Calculated properties

CuAlF6 (P21/c)
functional: GGA-PBE
largest atomic moment: 0.96 μB
magnetisation: 0.00 T
lead of parallel spins over the best other order: -145 meV per magnetic atom